Computed values

DFT (PBE) gives orthorhombic ordered Ge0.5Sn0.5O2 (Cmmm) a lowest optical phonon frequency at Γ (imaginary shown as negative) of 120.7 1/cm.

DFT (PBEsol) predicts that InAl4Sb5 (R3m) (at 1 GPa) (remark: doubtful: two programs disagree under PBEsol) has an electron band mass of 0.31 m0.

DFT (LDA) gives orthorhombic SrTiO3 (Imma) (remark: doubtful) a hole effective mass (harmonic mean over directions) of 1.369 m0.

DFT (PBEsol) predicts that trigonal PtNiTe2 (P-3m1) (-0.75% uniaxial strain along [1-100]) has a DOS within ~0.2 eV of E_F of 0.643 states/eV per atom.

DFT (r2SCAN) gives rhombohedral Hf7CN6 (R-3m) (-1% biaxial strain in the (0001) plane) an a-axis lattice constant of 3.171 Å, a lattice parameter c of 55.37 Å, a density of 13.90 g/cm³, a nearest-neighbor distance averaged over all atoms of 2.247 Å, a shortest bond length from Hf to its first coordination sphere of 2.243 Å and a maximum first-shell bond length around hafnium of 2.297 Å.

GFN1-xTB (tight binding) predicts that GaAs (+2% biaxial strain in the (110) plane, other dimensions held) has a lowest optical phonon frequency at Γ (imaginary shown as negative) of 193.7 1/cm.

PBE+U gives monoclinic Sr3Ni2Sn4O14 (C2) a cell volume per atom of 15 A^3/atom.

PET-OMat-S (machine-learned potential) predicts that rhombohedral Hf2ZrV2O10 (R3m) has a bulk modulus K of 246 GPa.

In the lab, Cs2O (R-3m) shows a band gap of 2.0 eV. DFT (LDA) gives Cs2O (Pnma) a calculated bandgap of 1.5 eV.

HSE06@PBE gives trigonal ordered Mg0.5Cd0.5S (P3m1) (+4.5% uniaxial strain along [11-20]) a calculated bandgap of 2.7 eV.

DFT (PBE) predicts that rhombohedral PbZnTe2 (R-3m) has a bulk modulus K of 46 GPa.

MACE-MPA-0 (machine-learned potential) predicts that hexagonal TaWCo6 (P-6m2) (+1% biaxial strain in the (10-10) plane) has a cell volume per atom of 12 A^3/atom.

DFT (PBEsol) gives tetragonal Ta2WRu (P4/mmm) (+3% uniaxial strain along [110], other dimensions held) a DOS within ~0.2 eV of E_F of 0.469 states/eV per atom, a ΔE vs. the undeformed cell of 17.62 meV per atom and a stress along the uniaxial loading direction (positive for tension) of 11.40 GPa.

DFT (LDA) predicts that orthorhombic FeCoB (Fmmm) has a DOS within ~0.2 eV of E_F of 0.995 states/eV per atom, a near-E_F spin polarization of -25.12 % and a largest single-site spin moment (m_max) of 1.667 Bohr magnetons.

DFT (LDA) predicts that trigonal VMoS2Te2 (P3m1) has a DOS within ~0.2 eV of E_F of 0.421 states/eV per atom, a near-E_F spin polarization of -35.98 % and a largest single-site spin moment (m_max) of 0.530 Bohr magnetons.

DFT (PBE) gives trigonal Fe2Ni (P-3m1) (+1.5% biaxial strain in the (10-10) plane) a calculated bandgap of 0.0 eV.

AM05 gives trigonal Cr3Mo3CN5 (P3m1) (remark: doubtful: it includes the strain energy of another functional's geometry) a ΔE_f of -0.4 eV/atom.

hybrid DFT (HSE06) gives monoclinic SiBr4 (P21/c) (-0.75% uniaxial strain along [001]) a calculated bandgap of 5.3 eV.

CHGNet 0.3.0+D3(BJ) (machine-learned potential) gives trigonal InAsO4 (P3121) a cell volume per atom of 14 A^3/atom.

RPBE predicts that FeCo2Pd2 (I4/mmm) has a magnetic moment of 1.4 μB/atom.

PBE+rVV10L predicts that orthorhombic NiNbO4 (Immm) (on the lattice of FeNbO4) has a magnetic moment of 0.0 μB/atom.

DFT (PBE) predicts that cubic LuBiAl2O6 (Fm-3m) (at 9 GPa) has a cell volume per atom of 10 A^3/atom.

DFT (PBEsol) predicts that rhombohedral MgZnSn2O6 (R3) has an arithmetic mean of the Voigt and Reuss shear moduli of 63.48 GPa, a Young's modulus (Voigt–Reuss–Hill average) of 167.6 GPa, a C11 of 289.2 GPa, a C12 of 135.8 GPa and a C13 of 89.60 GPa.

DFT (PBEsol) predicts that columbite TiO2 (+1% uniaxial strain along [001], other dimensions held) has a nearest-neighbor distance averaged over all atoms of 1.872 Å, a shortest bond length from Ti to its first coordination sphere of 1.872 Å and a maximum first-shell bond length around titanium of 2.088 Å.